Computed values

Task: estimate the r2SCAN+SOC result for the (010) surface of CdGeN2 (space group Pna21) (6.9 Å film) (remark: doubtful: it includes the strain energy of another functional's geometry).
Answer: surface energy σ 1.60 J m-2

Q: What does HSE12s give for the (001) surface plane of tetragonal Ti$_4$In$_2$C (space group #141) (6.4 Å thick film) (remark: doubtful: it includes the strain energy of another functional's geometry)?
A: The surface energy σ is 1.17 J m-2.

Task: estimate the PET-MAD-S 1.6 (machine-learned potential) result for the (100) surface of Pb2CdS3 (space group Imm2) (6.3 Å film).
Answer: surface energy σ 0.64 J m-2

Q: What does rev-vdW-DF2 give for the (110) surface plane of tetragonal Sc$_4$Pd$_5$Ag (space group #123) (4.7 Å thick film) (remark: doubtful: it includes the strain energy of another functional's geometry)?
A: The surface energy σ is 1.35 J m-2.

Q: What does DFT-PBEsol give for the (100) surface plane of tetragonal Sr$_2$ScO$_3$F (space group #129) (4.0 Å thick film)?
A: The surface energy σ is 0.74 J m-2.

Q: What does PBEsol+D3(BJ) give for the (100) surface plane of orthorhombic CsH$_2$I (space group #59) (10.8 Å thick film)?
A: The surface energy σ is 0.24 J m-2.

Q: What does EAM (force field) give for the (100) surface plane of tetragonal Pd$_5$Ag$_4$ (space group #139) (12.6 Å thick film)?
A: The surface energy σ is 1.47 J m-2.

Task: estimate the DFT-PBEsol result for the (100) surface of LaPt2Zn2 (space group I4/mmm) (4.0 Å film).
Answer: surface energy σ 1.28 J m-2

Q: What does DFT-r2SCAN give for the (110) surface plane of tetragonal Ir$_3$CuAl$_4$ (space group #123) (8.4 Å thick film)?
A: The surface energy σ is 1.90 J m-2.

Q: What does DFT-PBEsol give for the (100) surface plane of orthorhombic Y$_5$SbBi$_4$ (space group #71) (8.8 Å thick film)?
A: The surface energy σ is 1.05 J m-2.

Q: What does LDA+U give for the (100) surface of BaMnPF (space group P4/nmm) (7.9 Å film) (remark: doubtful: it includes the strain energy of another functional's geometry)?
A: The surface energy σ is 1.00 J m-2.

Task: estimate the DFT-r2SCAN result for the (100) surface of Co2PtSi2 (space group P4/mbm) (16.5 Å film) (remark: doubtful: a missing or small moment may come from starting with too little spin, or none).
Answer: surface energy σ 2.11 J m-2

Task: estimate the r2SCAN+D3(BJ) result for the (100) surface plane of tetragonal TaNb$_4$Ge$_3$ (space group #140) (10.1 Å thick film).
Answer: surface energy σ 2.94 J m-2

Q: What does HISS give for the (0001) surface plane of rhombohedral Fe$_6$Co (space group #166) (5.7 Å thick film) (remark: doubtful: it includes the strain energy of another functional's geometry)?
A: The surface energy σ is 2.23 J m-2.

Task: estimate the MACE-MPA-0 (machine-learned potential) result for the (100) surface of SrCaHgAs2 (space group Cmc21) (8.7 Å film).
Answer: surface energy σ 0.78 J m-2

Task: estimate the DFT-PBEsol result for the (010) surface plane of orthorhombic CoPt$_5$ (space group #65) (5.8 Å thick film).
Answer: surface energy σ 2.09 J m-2